tetragonal FeSrB(100) surface (P4/nmm, tetragonal), t_film = 5.5 Å by PBEsol → surface energy γ 1.48 J/m^2
monoclinic LaTiO₃ (lanthanum titanium trioxide) (C2/m, monoclinic), (100)-oriented surface, t_film = 13.1 Å by MACE-MPA-0 (machine-learned potential) → surface energy γ 0.43 J/m^2